First-principles data

- monoclinic LiAsO<sub>3</sub> (space group C2/c, #15): DFT (r2SCAN) density 3.72 g cm⁻³, energy above the convex hull of competing phases 27 meV/atom, crystal binding energy relative to isolated atoms 4.28 eV atom⁻¹; vs measured: density = 3.66 g/cm³ (single crystal, pycnometry)
- tetragonal BaCuSb<sub>2</sub> (space group P4/nmm, #129): DFT (r2SCAN) total magnetic moment per atom 0.00 μB/atom
- tetragonal Ni<sub>5</sub>CuP (space group P4/mmm, #123): DFT (r2SCAN) density 8.32 g cm⁻³, energy above the convex hull of competing phases 61 meV/atom, crystal binding energy relative to isolated atoms 4.55 eV atom⁻¹, total density of states (TDOS) at E<sub>F</sub> 0.88 per eV per atom
- orthorhombic K<sub>2</sub>TlInI<sub>4</sub> (space group Fmmm, #69): DFT (r2SCAN) atomic volume 49.0 Å3/atom
- orthorhombic CsCoFeO<sub>4</sub> (space group P222<sub>1</sub>, #17): r2SCAN linear response, mean field T_N^MFA (linear response) 2263 K
- scheelite CeGeO<sub>4</sub>: r2SCAN+U atomic volume 12.1 Å3/atom
- Nb3B4As (space group P-6m2): DFT (r2SCAN) computed energy gap 0.00 eV
- monoclinic Hf<sub>2</sub>TeBr<sub>6</sub> (space group C2/m, #12), spin-unpolarized: r2SCAN+rVV10 formation energy -1.44 eV atom⁻¹
- Li3Sr4H12 (space group I4/mmm): DFT (r2SCAN) density 3.03 g cm⁻³, crystal binding energy relative to isolated atoms 2.60 eV atom⁻¹, total density of states (TDOS) at E<sub>F</sub> 0.049 per eV per atom
- K3Sb2(NO3)2F7 (space group C2/m): r2SCANh computed energy gap 4.68 eV
- Gd2Ru3Ir2Ga9 (space group I4/mmm): DFT (r2SCAN) maximum local magnetic moment 7.09 μB, spontaneous magnetization 0.73 T, absolute spin polarisation at the Fermi level 56 %, energy of the lowest non-ferromagnetic order relative to the ferromagnetic state 2 meV per magnetic atom
- hexagonal La<sub>2</sub>Cu<sub>3</sub>Si (space group P6/mmm, #191): DFT (r2SCAN) density 6.47 g cm⁻³, energy above the convex hull of competing phases 57 meV/atom, crystal binding energy relative to isolated atoms 4.41 eV atom⁻¹, total density of states (TDOS) at E<sub>F</sub> 0.71 per eV per atom
- rhombohedral LuSc<sub>3</sub>O<sub>6</sub> (space group R3, #146): hybrid DFT (HSE06) total magnetic moment per atom 0.00 μB/atom
- orthorhombic La<sub>3</sub>RhAu<sub>4</sub>Zn (space group Amm2, #38), spin-unpolarized: DFT (r2SCAN) bulk elastic modulus 78 GPa
- Heusler-type Mn<sub>3</sub>Si: DFT (PBE) formation energy -0.30 eV atom⁻¹; vs measured: formation enthalpy = -114 kJ/mol (298 K)
- tetragonal LiAlS<sub>2</sub> (space group I-42d, #122): PBE0 computed smallest valence-to-conduction band separation at the same k-point 5.31 eV, density 2.05 g cm⁻³